Task: estimate the r2SCAN result for MgZnO2 in I-42d (remark: without LO-TO splitting).
Answer: highest Γ-point phonon frequency 553 1/cm

Q: What does PBEsol give for TaNbAsP in Pc (remark: without LO-TO splitting)?
A: The highest Γ-point phonon frequency is 382 1/cm.

Q: What does PET-MAD-S 1.6 (machine-learned potential) give for RhSn2 in Fm-3m (+1% biaxial strain in the (001) plane) (remark: without LO-TO splitting)?
A: The highest Γ-point phonon frequency is 160 1/cm.

Task: estimate the PET-OMAD-S (machine-learned potential) result for Na2BaSnCl6 in R3 (remark: without LO-TO splitting).
Answer: highest Γ-point phonon frequency 209 1/cm

Q: What does r2SCAN give for GaGeBi in R-3m (remark: without LO-TO splitting)?
A: The highest Γ-point phonon frequency is 241 1/cm.

Q: What does PBEsol give for Mg2Cd3S3Se2 in R3m (biaxially strained by -1.5% in the (0001) plane) (remark: without LO-TO splitting)?
A: The highest Γ-point phonon frequency is 360 1/cm.

Q: What does PBEsol give for chalcopyrite AgInS2 in I-42d ([100] axis strained uniaxially by -1%) (remark: without LO-TO splitting)?
A: The highest Γ-point phonon frequency is 313 1/cm.

Task: estimate the r2SCAN result for Cd2Zn3S4Se in I-4m2 (lattice parameters set to Mg2Zn3S4Se values) (remark: without LO-TO splitting).
Answer: highest Γ-point phonon frequency 330 1/cm

Q: What does GFN1-xTB (tight binding) give for omega-Nb in P6/mmm (remark: without LO-TO splitting)?
A: The highest Γ-point phonon frequency is 142 1/cm.

Task: estimate the PET-OMat-S (machine-learned potential) result for CdHgS2 in R3m (at 6 gigapascals) (remark: without LO-TO splitting).
Answer: highest Γ-point phonon frequency 321 1/cm

Q: What does rigid-ion Morse (force field) give for alpha-SrSiO3 (biaxially strained by +0.8% in the (100) plane) (remark: without LO-TO splitting)?
A: The highest Γ-point phonon frequency is 1009 1/cm.

Q: What does PBEsol give for BaNi2Si2N in I4/mmm (remark: without LO-TO splitting)?
A: The highest Γ-point phonon frequency is 908 1/cm.

Q: What does PET-OMAD-S (machine-learned potential) give for CaAlAs in I4/mmm (remark: without LO-TO splitting)?
A: The highest Γ-point phonon frequency is 281 1/cm.

Task: estimate the PBEsol result for Pt5Au in P4/mmm (+1.2% biaxial strain in the (001) plane) (remark: without LO-TO splitting).
Answer: highest Γ-point phonon frequency 190 1/cm

Task: estimate the PBEsol result for Tl4SiGe3P4 in Cm (remark: without LO-TO splitting).
Answer: highest Γ-point phonon frequency 356 1/cm

Task: estimate the r2SCAN result for SrPdCuGe2 in I-4m2 (at 4 gigapascals) (remark: without LO-TO splitting).
Answer: highest Γ-point phonon frequency 222 1/cm

Task: estimate the HSE06 result for NiAgIn4 in P4/mmm (remark: without LO-TO splitting).
Answer: highest Γ-point phonon frequency 182 1/cm

Q: What does r2SCAN give for Be2PN3 in Cmc2_1 (at 2.5 gigapascals) (remark: without LO-TO splitting)?
A: The highest Γ-point phonon frequency is 1036 1/cm.

Q: What does PBEsol give for Y2ZnAl in Amm2 (remark: without LO-TO splitting)?
A: The highest Γ-point phonon frequency is 282 1/cm.

Task: estimate the PET-OMAD-S (machine-learned potential) result for Os2B3 in P63/mmc (remark: without LO-TO splitting).
Answer: highest Γ-point phonon frequency 739 1/cm

Task: estimate the MACE-MPA-0+D3(BJ) (machine-learned potential) result for SrHgAsH in P3m1 (remark: without LO-TO splitting).
Answer: highest Γ-point phonon frequency 1152 1/cm

Task: estimate the PBEsol result for HgZn2SSe2 in P3m1 (remark: without LO-TO splitting).
Answer: highest Γ-point phonon frequency 303 1/cm

Task: estimate the HSE06 result for HfPtPdCu in I-4m2 (+1.6% biaxial strain in the (001) plane) (remark: without LO-TO splitting).
Answer: highest Γ-point phonon frequency 172 1/cm

Task: estimate the HSE06 result for YAu2Ge2 in I4/mmm (at 9 gigapascals) (remark: without LO-TO splitting).
Answer: highest Γ-point phonon frequency 329 1/cm